Computed values

We ran SevenNet-0+D3(BJ) (machine-learned potential) on PbMnBr4 (space group P2/m) and found that its bulk modulus is 17 GPa.
We ran EAM (force field) on Ti2Pt2CoCu3 intermetallic (space group Pm) and found that its bulk modulus is 150 GPa.